* hexagonal ErTmH$_{2}$I$_{4}$ (P$\bar{6}$m2): r2SCAN+rVV10 hole effective mass m$_{h}$* in the (001) plane 1.3 mₑ, hole mass parallel to the c-axis 0.72 mₑ
* orthorhombic YAg$_{5}$Te$_{4}$ (Immm): r2SCAN+rVV10 hole effective mass along a 0.067 mₑ, m$_{h}$* (∥ b) 0.76 mₑ, hole mass parallel to the c-axis 1.6 mₑ
* triclinic MnH10As4O16 (P-1, No. 2): r2SCAN+U+rVV10 hole eff. mass (10° from [1$\bar{1}$$\bar{1}$]) 28 mₑ
* C10H14ClN5O4 (P21/m): r2SCAN+rVV10 m* of holes at 9° from the normal to (100) 9.0 mₑ, hole effective mass at 9° from the c axis 18 mₑ
* monoclinic RbAgS$_{3}$ (C2/c): r2SCAN+rVV10 m* of holes at 19° from the normal to (100) 0.85 mₑ, hole effective mass at 19° from the c axis 3.4 mₑ, m$_{h}$* (∥ b) 24 mₑ
* KNaGe2Cl6 (C2/c): r2SCAN+rVV10 m$_{h}$* (5° from a) 0.88 mₑ, effective mass of holes at 5° to the ab-plane normal 6.2 mₑ
* tetragonal Sr$_{2}$Ca$_{2}$SbAsO (I4mm): r2SCAN+rVV10 hole effective mass m$_{h}$* in the (001) plane 0.29 mₑ, hole mass parallel to the c-axis 14 mₑ
* KFeP2S7 (C2): DFT (r2SCAN) m$_{h}$* (12° from a) 2.6 mₑ, effective mass of holes at 12° to the ab-plane normal 5.0 mₑ, m$_{h}$* (∥ b) 5.7 mₑ